{"compound": "SnSi2", "space_group": "No. 141", "system": "+0.8% biaxial strain in the (110) plane", "method": "PBEsol on HSE06 bands + SOC", "remark": "doubtful", "isotropically averaged electron mobility μ_e at 300 K [cm2/V·s]": 1913, "average electron mobility μ_e parallel to the strain plane at 300 K [cm2/V·s]": 1729}